Calculated properties

According to a mean-field microkinetic model on RPBE//rev-vdW-DF2 (worse than guessing on published processes), thermal ALD of Rh on Rh(111) from Rh(hfac)(CO)2, then chd (doses: 10 Pa for 2 s then 100 Pa for 10 s, with 5 s purges, chd: 1,3-cyclohexadiene, hfac: hexafluoroacetylacetonate) (remark: this model missed its lab check; the model has no sink for the precursor's carbon, so any that stays limits growth; no growth of Rh, with solid C favoured; that may be false, as this functional puts deposition too far uphill) has a net Rh gain per ALD cycle at a substrate temperature of 100 °C of 0.00 atoms/nm², a net Rh gain per ALD cycle at a substrate temperature of 300 °C of 0.00 atoms/nm² and a net Rh gain per ALD cycle at a substrate temperature of 400 °C of 0.00 atoms/nm².